Calculations on the Σ67 (337)[1-10] symmetric tilt grain boundary in rock-salt HfN with r2SCAN (remark: may depend on the cell's size) yield a smallest Hf-Hf interatomic spacing of 3.07 angstrom, a d_min(Hf-N) of 2.04 angstrom and a smallest N-N interatomic spacing of 2.88 angstrom.
Calculations on monoclinic HfO2 with a (-113) twin boundary with r2SCAN (remark: may depend on the cell's size) yield a smallest Hf-Hf interatomic spacing of 3.24 angstrom, a d_min(Hf-O) of 2.00 angstrom and a smallest O-O interatomic spacing of 2.43 angstrom.